{"compound": "Y-Ni-Zn-Ga compound Y₂Ni₃ZnGa₄", "space_group": "P-4m2", "method": "DFT (r2SCAN)", "DOS within ~0.4 eV of EF [states/eV per atom]": 0.591}
{"compound": "Ta₄CN₃", "space_group": "P-6m2", "method": "BLYP", "DOS within ~0.4 eV of EF [states/eV per atom]": 0.356}
{"compound": "Ti-W-Co compound Ti₃WCo₂", "space_group": "P4/mmm", "method": "DFT (r2SCAN)", "DOS within ~0.4 eV of EF [states/eV per atom]": 0.882}
{"compound": "NbMo₃C₂N₂", "space_group": "P-6m2", "system": "neutral Nb_Mo (next to 3 C and 3 N), 32 atoms/cell", "method": "DFT-PBEsol", "DOS within ~0.4 eV of EF [states/eV per atom]": 0.266}
{"compound": "L12 Pt₃In", "space_group": "Pm-3m", "system": "Sb_In, on 1 of 8 sublattice sites", "method": "r²SCAN+D3(BJ)+SOC", "DOS within ~0.4 eV of EF [states/eV per atom]": 0.569}
{"compound": "Ge₅Si₃C₆", "space_group": "Cm", "system": "As_Si (site 3 of 3), on 1 of 9 sublattice sites", "method": "hybrid DFT (HSE06)", "DOS within ~0.4 eV of EF [states/eV per atom]": 0.126}
{"compound": "iridium aluminum germanide Ir₂Al₈Ge", "space_group": "C2/m", "system": "Sn_Al (15-fold site), 4.17% Sn-doped", "method": "r²SCAN+SOC", "DOS within ~0.4 eV of EF [states/eV per atom]": 0.211}
{"compound": "CuNi₂TeO₆", "space_group": "R3", "method": "DFT (r2SCAN)", "remark": "doubtful", "DOS within ~0.4 eV of EF [states/eV per atom]": 0.279, "spin polarization around the Fermi energy [%]": -93.63, "maximum spin magnetic moment on a single atom [μ_B]": 1.654}
{"compound": "Zr-Rh-Ni-In compound ZrRhNiIn", "space_group": "F-43m", "system": "Cd_In, on 1 of 8 sublattice sites", "method": "DFT (LDA)", "DOS within ~0.4 eV of EF [states/eV per atom]": 0.783}
{"compound": "Zr-Rh compound Zr₂Rh₂₅", "space_group": "Immm", "system": "near configuration", "method": "TM", "DOS within ~0.4 eV of EF [states/eV per atom]": 1.245}
{"compound": "Ti5Nb5Mo2", "space_group": "C2/m", "system": "V substituting for Nb (next to 2 Mo, 4 Nb and 8 Ti), 20% V", "method": "WC", "DOS within ~0.4 eV of EF [states/eV per atom]": 1.457}
{"compound": "Ba4CaInAl5", "space_group": "P-6m2", "method": "DFT (r2SCAN)", "DOS within ~0.4 eV of EF [states/eV per atom]": 0.556}
{"compound": "NbWS₂Te₂", "system": "neutral V_W in a sheet, 36 atoms/cell", "method": "SOGGA", "DOS within ~0.4 eV of EF [states/eV per atom]": 0.457}
{"compound": "SnSi₂Ge₃", "space_group": "P2₁", "method": "v2-sregTM", "DOS within ~0.4 eV of EF [states/eV per atom]": 0.093}
{"compound": "Ir-Ni compound IrNi₅", "space_group": "Amm2", "system": "neutral V_Ni (site 3 of 5), 36 atoms/cell", "method": "DFT-PBEsol", "DOS within ~0.4 eV of EF [states/eV per atom]": 1.603, "spin polarization around the Fermi energy [%]": -43.76, "total magnetic moment per cell [μ_B]": 20.59, "maximum spin magnetic moment on a single atom [μ_B]": 0.816}
{"compound": "TiSnS₃Se", "space_group": "Imm2", "system": "Te_Se, on 1 of 6 sublattice sites", "method": "HISS", "DOS within ~0.4 eV of EF [states/eV per atom]": 0.027}
{"compound": "ruthenium platinum oxide RuPt₂O₆", "space_group": "P-31m", "method": "rVV10", "DOS within ~0.4 eV of EF [states/eV per atom]": 0.396, "spin polarization around the Fermi energy [%]": -69.41, "VRH shear modulus G [GPa]": 44.68, "E_Hill [GPa]": 113.7, "elastic constant C11 [GPa]": 313.9, "elastic constant C12 [GPa]": 110.6}
{"compound": "PtPdSi", "space_group": "Pm", "system": "Cu substituting for Pt (site 1 of 3), 1 in 12", "method": "DFT (r2SCAN)", "DOS within ~0.4 eV of EF [states/eV per atom]": 0.179}
{"compound": "magnesium copper oxide MgCu₆O₈", "space_group": "Fm-3m", "method": "r²SCAN+D3(BJ)", "DOS within ~0.4 eV of EF [states/eV per atom]": 0.434}
{"compound": "calcium nickel ruthenium germanide CaNiRuGe₂", "space_group": "I-4m2", "system": "Mo_Ru, on 1 of 5 sublattice sites", "method": "HSE12s", "DOS within ~0.4 eV of EF [states/eV per atom]": 0.293}
{"compound": "Sc-Hf-Zr compound Sc₃Hf₄Zr₄", "space_group": "Immm", "method": "r²SCAN+SOC", "DOS within ~0.4 eV of EF [states/eV per atom]": 1.290}
{"compound": "Sc₄SnGeN", "space_group": "Cmcm", "method": "DFT (LDA)", "DOS within ~0.4 eV of EF [states/eV per atom]": 0.654}
{"compound": "plutonium(III) hydride", "space_group": "P6₃/mmc", "system": "Y_Pu, on 1 of 6 sublattice sites", "method": "DFT-PBEsol", "remark": "not the ground state", "DOS within ~0.4 eV of EF [states/eV per atom]": 1.083, "spin polarization around the Fermi energy [%]": 96.35, "total magnetic moment per cell [μ_B]": 24.74, "maximum spin magnetic moment on a single atom [μ_B]": 3.937}
{"compound": "Ta₂InSe₂S₂", "space_group": "Cm", "system": "neutral Se_In, 35 atoms/cell", "method": "r²SCAN+SOC", "DOS within ~0.4 eV of EF [states/eV per atom]": 0.413}